First-principles data

* CsCuCoF6 in C2/c: r²SCAN+U spin polarisation of a current along its best direction 0.0 %, largest altermagnetic splitting 0.00 eV, mean altermagnetic splitting 0.000 eV
* MnSbO$_{4}$ in I4$_{1}$md: r²SCAN+U spin polarisation of a current along its best direction 0.0 %, largest altermagnetic splitting 0.00 eV, mean altermagnetic splitting 0.000 eV, lead of the best altermagnetic order over the best other -49.4 meV per magnetic atom
* BaCu$_{2}$B$_{2}$O$_{6}$ in I4/mcm: DFT-r2SCAN spin polarisation of a current along its best direction 0.0 %, largest altermagnetic splitting 0.00 eV, mean altermagnetic splitting 0.000 eV, lead of the best altermagnetic order over the best other -3.0 meV per magnetic atom
* RuMnO$_{4}$ in Cmmm: r²SCAN+U spin polarisation of a current along its best direction 0.0 %, largest altermagnetic splitting 0.00 eV, mean altermagnetic splitting 0.000 eV
* CeMn2Ge2N in P4/mmm: DFT-r2SCAN spin polarisation of a current along its best direction 0.0 %, largest altermagnetic splitting 0.00 eV, mean altermagnetic splitting 0.000 eV
* CuMn$_{2}$NaP$_{2}$ in P4/nmm: DFT-r2SCAN spin polarisation of a current along its best direction 0.0 %, largest altermagnetic splitting 0.00 eV, mean altermagnetic splitting 0.000 eV, lead of the best altermagnetic order over the best other -1.1 meV per magnetic atom
* NaCrH4 in P21/c: DFT-r2SCAN spin polarisation of a current along its best direction 0.0 %, largest altermagnetic splitting 0.00 eV, mean altermagnetic splitting 0.000 eV, lead of the best altermagnetic order over the best other -2.6 meV per magnetic atom
* NiTaO4 in P21/c: r²SCAN+U spin polarisation of a current along its best direction 0.0 %, largest altermagnetic splitting 0.00 eV, mean altermagnetic splitting 0.000 eV, lead of the best altermagnetic order over the best other -70.8 meV per magnetic atom
* CsV2S2F in P4/mmm: DFT-r2SCAN spin polarisation of a current along its best direction 0.0 %, largest altermagnetic splitting 0.00 eV, mean altermagnetic splitting 0.000 eV, lead of the best altermagnetic order over the best other -0.3 meV per magnetic atom
* FeCH$_{3}$PO$_{3}$·H$_{2}$O in Pc: r²SCAN+rVV10 spin polarisation of a current along its best direction 0.0 %, largest altermagnetic splitting 0.00 eV, mean altermagnetic splitting 0.000 eV, lead of the best altermagnetic order over the best other -1.5 meV per magnetic atom
* CrTl$_{2}$Br$_{4}$ in P4/mmm: r²SCAN+U+rVV10 spin polarisation of a current along its best direction 0.0 %, largest altermagnetic splitting 0.00 eV, mean altermagnetic splitting 0.000 eV
* MoClF$_{2}$ in Cc: r²SCAN+U spin polarisation of a current along its best direction 0.0 %, largest altermagnetic splitting 0.00 eV, mean altermagnetic splitting 0.000 eV, lead of the best altermagnetic order over the best other -4.4 meV per magnetic atom
* SnCoSc in P6$_{3}$mc: DFT-r2SCAN spin polarisation of a current along its best direction 0.0 %, largest altermagnetic splitting 0.00 eV, mean altermagnetic splitting 0.000 eV, lead of the best altermagnetic order over the best other -107.3 meV per magnetic atom
* TcTiO$_{4}$ in P2$_{1}$/c: r²SCAN+U spin polarisation of a current along its best direction 0.0 %, largest altermagnetic splitting 0.00 eV, mean altermagnetic splitting 0.000 eV, lead of the best altermagnetic order over the best other -9.9 meV per magnetic atom
* Mn$_{2}$LiGe in P4/mmm: DFT-r2SCAN spin polarisation of a current along its best direction 29 %, largest altermagnetic splitting 1.52 eV, mean altermagnetic splitting 0.470 eV, lead of the best altermagnetic order over the best other 129.2 meV per magnetic atom
* ReAg$_{2}$Cl$_{6}$ in R$\bar{3}$: r²SCAN+rVV10 spin polarisation of a current along its best direction 0.0 %, largest altermagnetic splitting 0.00 eV, mean altermagnetic splitting 0.000 eV